| Crystal | Space group | System | Method | Remark | Result |
|---|---|---|---|---|---|
| additional Na atom in carbon-doped oxide (SiCOH) with one methyl per Si atom | - | charge: +1, configurational average over supercells | RPA on r²SCAN's orbitals | not checked against measurements; the glass is a bond-switching model; from 1 of 3 cells | change from r2SCAN in the barrier to migrate 10 Å from its lowest site 0.01 eV |
| amorphous indium gallium zinc oxide with an atomic ratio of In:Ga:Zn = 2:2:1 | - | In atom (bonded to 5 O at 2.02 to 2.20 Å), no defects, quench #6 | r²SCAN with semicore states | such values missed their lab check, which had only other elements; a learned potential made the glass | quadrupole coupling C_Q of ¹¹⁵In 144 MHz |
| P42/nmc HfO$_{2}$ containing 6.25 cation% Y, 6.25 cation% Sc and compensating vacancies on 3.12% of O sites | - | σ = 0, single SQS configuration, Hf$_{28}$Y$_{2}$Sc$_{2}$O$_{62}$ | r²SCAN+rVV10 | this method missed its lab check; the tetragonal cell is distorted, and is tetragonal only on average | energy relative to the polar Pca21 phase -9.2 meV per formula unit |
| amorphous In-Ga-Zn oxide (In:Ga:Zn = 10:1:1) | - | 105 O atoms, defect-free, quenched sample 2 | r²SCAN | not checked against measurements; a learned potential made the glass | mean initial-state O 1s binding-energy shift (of the 10 bonded to 2 In and 1 Ga, relative to the mean of all) 0.09 eV; mean initial-state O 1s binding-energy shift (of the 5 bonded to 2 In, 1 Ga and 1 Zn, relative to the mean of all) 0.22 eV; mean initial-state O 1s binding-energy shift (of the 23 bonded to 3 In, relative to the mean of all) -0.25 eV; mean initial-state O 1s binding-energy shift (of the 10 bonded to 3 In and 1 Ga, relative to the mean of all) 0.14 eV; mean initial-state O 1s binding-energy shift (of the 14 bonded to 3 In and 1 Zn, relative to the mean of all) 0.10 eV; mean initial-state O 1s binding-energy shift (of the 38 bonded to 4 In, relative to the mean of all) 0.06 eV |
| gas-phase dissociation InCl2(OMe)⁻ → InCl2 + OCH3⁻ | - | - | ωB97M-V//ωB97X-D3(BJ) | not checked against measurements | dissociation energy at 0 K 3.49 eV |
| aluminum-containing Σ = 3 (111)[1$\bar{1}$0] symmetrical tilt (coherent twin) boundary in face-centred cubic Cu | - | substituted for Cu, areal solute concentration 3.01 atoms/nm² | r²SCAN | the solute's site lies off the boundary plane | shortest Al-Cu distance 2.53 Å; Bader charge of the Al solute 1.74 e; expansion normal to the boundary, relative to the clean one 0.04 Å |
| Ti(N(CH3)2)2Cp adsorbed on Si-terminated C54-TiSi2(111) | - | - | rev-vdW-DF2 | - | net Bader charge on the adsorbate -0.39 e; work function change on adsorption (one adsorbate per 1.82 nm²) -1.00 eV; highest harmonic wavenumber of the adsorbate 3156 cm-1 |
| elementary step Al(CH$_{3}$)$_{2}$* + IrCl(CO)$_{3}$* → Al(CH$_{3}$)$_{2}$Cl* + Ir(CO)$_{3}$* on Al/Ir-terminated IrAl(110) | - | - | optB88-vdW//rev-vdW-DF2 | the same calculation in rev-vdW-DF2 missed its lab check | activation barrier from the separately adsorbed reactants 0.16 eV |
| the gas-phase reaction Rh(Me-amd)(CO)2 → Rh(CO)2 + Me-amd | - | Me-amd: N,N'-dimethylacetamidinate | RPBE//PBE0-D3(BJ) | not checked against measurements | reaction enthalpy at 298 K 310.7 kJ/mol |
| gaseous Hf(SMe)4 | - | name: tetrakis(methanethiolato)hafnium | binary-encounter-Bethe (BEB) theory on Hartree-Fock orbitals with an ωB97M-V threshold | not checked against measurements; Hartree-Fock's electronic state may differ from DFT's | peak total electron-impact ionization cross section 30.1 Å²; electron energy at the peak of the ionization cross section 66 eV |
| bixbyite indium sesquioxide | - | substitutional Mg on the In site complexed with an In monovacancy ($\mathrm{Mg_{In}}$–$\mathrm{V_{In}}$), charge 0, spin 1, on the In site with 6 O at a mean 2.18 Å and the In site with 6 O at a mean 2.19 Å, about C1 symmetry, nucleus: In with 5 O at 2.09 to 2.16 Å, 2.97 Å from the atom with the most spin | r²SCAN on HSE06 geometries | the isotropic part lacks core polarization | isotropic ¹¹⁵In hyperfine coupling a -9.92 MHz; axial ¹¹⁵In hyperfine coupling b (A∥ = a + 2b) 0.74 MHz |
| aqueous cleavage of the Si-O bond of SiF3-OSi(CH3)3 (a cluster model of a silylated oxide or low-k film) by acid hydrolysis with H3O⁺ | - | microsolvated by 3 extra waters, 1 mol/L etchant, associative route | ωB97M-V/SMD//B3LYP-D4 | this method missed its lab check; a structure keeps a stray imaginary mode | electronic energy of the third intermediate relative to the separated reactants (adduct) -17.2 kJ/mol |
| H-covered Ru(0001) (θ = 1 ML, fcc sites) | - | C atom (in C7H20NSi, which has no bond to the surface; bonded to 3 H and Si; C-Si 1.85 Å; one of 2 alike) of reacted SiMe3(NEt2) (turned into C7H20NSi (with H from the slab, with no bond to the surface)), surface coverage 0.99 nm⁻² | PBEsol ΔSCF on r²SCAN+rVV10 geometries | its lab check passed, but had no case like this; other products may be lower; the hole is probably overscreened in this small cell; a charge-transfer final state, so the main line may lie higher | core-level C 1s binding energy (from the Fermi level, calibrated to one measured line) 285.41 eV |
| amorphous indium gallium zinc oxide with an atomic ratio of In:Ga:Zn = 1:3:6 | - | In atom (with a share of the trapped electrons; neighbours O at 2.23, 2.26, 2.33 and 2.43 Å; nearest metal Zn at 2.97 Å; 3.5 Å from the defect) at interstitial H (charge -1; as a hydroxyl; nearest metals Zn at 2.5 Å, Zn at 2.6 Å, In at 2.7 Å, Ga at 3.0 Å and Zn at 3.0 Å) | LAK ΔSCF on r²SCAN geometries | not checked against measurements; a learned potential made the glass; it may ionize in a larger cell; metals trap two of the electrons, and in HSE06 such forms are almost never as stable as charge +1; includes a lasting rearrangement of the glass; without the cell's charged background, about 0.2 eV higher per unit of positive charge | core-level In 3d binding-energy shift (relative to its element's mean in the defect-free film) -0.99 eV |
| Al(CH$_{3}$)F* → AlF* + CH$_{3}$* on Al-terminated Al$_{3}$Ta(110) | - | - | optB88-vdW//rev-vdW-DF2 | this method puts whole depositions too far uphill | reaction energy (each species adsorbed separately) 0.83 eV |
| neutral Ga atom interacting with a neutral Te atom in vacuum | - | lowest electronic state found, relative to the separated-atom limit | scalar-relativistic PBE0 | not checked against measurements | interaction energy (0.3 Å apart) 9719.6 eV; interaction energy (0.35 Å apart) 6547.2 eV; interaction energy (0.45 Å apart) 3264.2 eV; interaction energy (0.5 Å apart) 2332.8 eV; interaction energy (0.6 Å apart) 1290.1 eV; interaction energy (0.7 Å apart) 768.2 eV |
| β-Si$_{3}$N$_{4}$(0001) termination carrying 6.0 NH$_{2}$ + 6.0 NH per nm² | - | N atom (in C6H18N3Sn; bonded to 2 C and Sn; accepting an H bond from N; one of 3 alike) of the adsorbed product of the step N-H* + Sn(NMe2)4 → N-Sn(NMe2)3* + HNMe2, surface coverage 0.67 nm⁻² | HSE06 ΔSCF on r²SCAN+rVV10 geometries | not checked against measurements; the product may have lower forms | core-level N 1s binding-energy shift (relative to N bonded to 2 C and Sn in gaseous Sn(NMe2)4) -0.97 eV |
| dried amorphous SiO2, with strained, exposed Si and 1.4 free OH per nm² | - | intact adsorbed benzaldehyde, coverage 0.69 per nm² | r²SCAN on r²SCAN+rVV10 geometries | one small patch, and a learned potential made the glass; the surface is metastable, as it has a lower form; at best metastable, as a reacted form is lower | shift of the vacuum level by the adsorbate (relative to the adsorbate-free surface) -0.93 eV |
| amorphous In-Zn oxide (In:Zn = 1:5) | - | Zn atom (neighbours O at 1.89, 2.02 and 2.07 Å; H at 1.58 Å; nearest metal Zn at 2.86 Å; 1.58 Å from the defect) at interstitial H (charge -1; as H on metal; nearest metals Zn at 1.6 Å, Zn at 1.9 Å, Zn at 2.4 Å, Zn at 2.4 Å and Zn at 2.9 Å) | HSE06 on r²SCAN geometries | such values missed their lab check; a learned potential made the glass; usually not the lowest form at this charge | quadrupole coupling C_Q of ⁶⁷Zn -21.4 MHz; field-gradient asymmetry η 0.79 |
| aqueous conversion of [NbO(H3SiO4)(OH)3(H2O)]⁻ (distorted octahedral, singlet, ligand bound by 1 O, protonated at O ×3) to [NbO(H2SiO4)(OH)2(H2O)]⁻ (octahedral, singlet, ligand bound by 2 O, protonated at O ×2) | - | balanced by liquid water; ligand, in any protonation state: silicate | LC-ωPBE-D3(BJ)/SMD//B3LYP-D4 with no outer waters | not checked against measurements | standard Gibbs energy change at 25 °C 10.2 kJ/mol |
| Si-Ge bond oxidation by H$_{2}$O$_{2}$ + HF in water (SiGe, cluster model SiH$_{2}$(GeH$_{3}$)-GeH$_{3}$) | - | one-step oxidation mechanism, with 3 additional explicit waters, etchant as a preformed complex at 1 M | LC-ωPBE-D3(BJ)/SMD//B3LYP-D4 | this method missed its lab check; the change with temperature is unreliable; ωB97M-V's barriers for Ge and SiGe are far above those from measured etch rates | log10 of the Eyring rate per bond in s⁻¹ (80 °C, 1 mol/L of preassociated etchant) -11.2 |
| amorphous HfO2 with 6.7 OH per nm² | - | (1,3-cyclohexadiene)(p-cymene)ruthenium adsorbed, 1.19 nm² cell | transition-state theory on rev-vdW-DF2//r²SCAN+rVV10 | not checked against measurements; one patch of a glass that a learned potential made | Arrhenius activation energy of molecular desorption (250 °C) 1.06 eV; log10 of the rate constant of molecular desorption in s⁻¹ (150 °C) 6.0; log10 of the rate constant of molecular desorption in s⁻¹ (250 °C) 8.4; log10 of the rate constant of molecular desorption in s⁻¹ (350 °C) 10.0; log10 of the rate constant of molecular desorption in s⁻¹ (450 °C) 11.2 |
| Si(111) capped by a monolayer of H, one on each topmost Si | - | etch step (*Si)3SiH + Br2(g) → (*Si)3SiBr + HBr(g) (Br2 replacing H), 1.15 nm² slab cell | HSE06-D3(BJ)//r²SCAN+rVV10 | not checked against measurements | adsorption energy before reaction (negative if bound) -0.37 eV; reaction energy (from the separated reactants to the separated products, at the best site found) -2.05 eV |
| MgF2(110) | - | reaction Mg(HCOO)* + F* + HCOOH(g) → Mg(HCOO)2* + HF(g) at a top Mg atom (originally bonded to 5 F), 1.58 nm² cell | HSE06-D3(BJ)//r²SCAN+rVV10 | not checked against measurements; a state may be metastable | reaction energy of the ligand's uptake 0.22 eV |
| cubic diamond (carbon) | - | substitutional Hf atom ($\mathrm{Hf_{C}}$) | DD-RSH-CAM | - | emission width at 300 K (electron capture at charge +1) 0.46 eV |
| wurtzite ZnO with Be on 50% of the cation sites | - | stress-free, one quasi-random Zn24Be24O48 cell | r²SCAN+rVV10 | - | volume per cation site 18.12 Å³; c/a ratio 1.615; mean internal parameter u 0.3793 |
| bromellite (beryllium monoxide) | - | substitutional Mg on the Be site ($\mathrm{Mg_{Be}}$), charge state -2 | HSE06 (partly with r²SCAN force constants) + T-matrix | not checked against measurements; the defect's scattering is probably a little low; a weak resonance can come from the cell's size | resonant phonon-scattering frequency 3.5 THz |
| dissociation of adsorbed HCO into adsorbed CO and adsorbed H on the Ru/Si-terminated (110) surface of CsCl-type RuSi | - | - | harmonic transition-state theory on optB88-vdW//rev-vdW-DF2 | the same calculation in rev-vdW-DF2 missed its lab check on barriers; the saddle is mainly another motion than the bond's breaking | log10 of the forward rate constant in s⁻¹ (200 °C) 10.1; log10 of the forward rate constant in s⁻¹ (300 °C) 10.7; log10 of the forward rate constant in s⁻¹ (400 °C) 11.2; log10 of the backward rate constant in s⁻¹ (300 °C, per site at unit coverages) 0.7 |
| 3C-carborundum | - | substitutional Li on the C site ($\mathrm{Li_{C}}$), q = +3, Li displaced from the lattice site on relaxation, similar to a vacancy–interstitial complex | r²SCAN | - | on-site force constant of Li (softest direction) 8.7 eV/Å²; on-site force constant of Li (intermediate direction) 13.0 eV/Å²; on-site force constant of Li (stiffest direction) 13.0 eV/Å² |
| interstitial Cl in amorphous In-Ga-Zn-O with an In:Ga:Zn atomic ratio of 3:1:1 | - | where at net charge -1 it sits as a chloride ion forming 2.67 Å, 2.85 Å and 2.90 Å Cl–In bonds, electron chemical potential at the CBM, referred to (1/2)Cl$_{2}$ | DD-PBE0 | a learned potential made the glass; not checked against measurements; one site in one model | formation energy (charge -1) -0.67 eV |
| W (wolfram) | Im$\bar{3}$m, No. 229 | kink in the step along [001] on the (110) surface, calculated on vicinal (10 5 $\bar{1}$) with 6.7 Å wide terraces and a kink–kink distance of 7.9 Å, no reconstruction | r²SCAN+rVV10 on rescaled PBEsol geometries | this method missed its lab check; negative in at least one functional, perhaps from numerical error or the kinks' interaction | kink formation energy -68 meV |
| CHNH_ad → CNH_ad + H_ad on Al-terminated γ-TiAl (110) | - | - | RPBE//rev-vdW-DF2 | not checked against measurements | reaction energy (each species adsorbed separately) -0.32 eV |